[r2SCAN] InSe [Pnnm]: volume = 27.7 Å³/atom
[r2SCAN] TiCu2Zn intermetallic [Fm-3m, no. 225]: shear modulus = 60 GPa, Young's modulus = 159 GPa
[r2SCAN] yttrium indium aluminum oxide Y3In2Al3O12 [Ia-3d, no. 230], hydrogen in an interstitial position (H(i)) (remark: may include the filling of a band): binding energy of one added H atom = -2.80 eV
[r2SCAN] thallium barium niobium oxide TlBa2NbO6 [Fm-3m, no. 225]: bulk modulus = 143 GPa
[r2SCAN] magnesium platinum boride Mg3Pt5B [P-62m, no. 189]: density = 13.41 g/cm³, energy above competing phases = 36 meV/atom, cohesive energy = 5.13 eV/atom, states at Fermi level = 0.25 per eV per atom
[G0W0@r²SCAN] Cs7MgTe5F23 [P-1, no. 2]: theoretical band gap by G0W0 = 4.79 eV
[r²SCAN+rVV10] HgCdSeS(11-20) surface [R3m, no. 160]: ionization potential = 5.77 eV
[HSE06] SrPtO3 [Pbca]: theoretical least direct gap = 3.79 eV